Simulation summary

| compound | space group | functional | density [g/cm³] | mean distance to the nearest neighbour [Å] | lattice constant a [Å] | lattice constant b [Å] | lattice constant c [Å] | β of the conventional cell [°] |
|---|---|---|---|---|---|---|---|---|
| NiPdGeSi | Pm | LDA | 8.191 | 2.334 | 5.408 | 3.396 | 5.869 | 90.44 |